Calculated properties

bare m-HfO2(-111) surface, C atom (bonded to 3 H and C; one of 3 alike) of intact adsorbed dicobalt hexacarbonyl tert-butylacetylene, adsorbed at a surface density of 0.76 × 10¹⁴ per cm² by PBEsol ΔSCF on r²SCAN+rVV10 geometries (remark: not checked against measurements; at best metastable, as a reacted form is lower) => core-level C 1s binding-energy shift (relative to C bonded to 3 H and C in gaseous CCTBA) -1.02 eV
amorphous In-Ga-Zn-O (In:Ga:Zn = 5:1:3), Zn atom (bonded to 5 O at 2.03 to 2.12 Å), pristine structure from quench run 5 by r²SCAN (remark: such values missed their lab check; a learned potential made the glass) => ⁶⁷Zn quadrupole coupling constant (C_Q) 16.2 MHz, electric-field-gradient (EFG) asymmetry η 0.32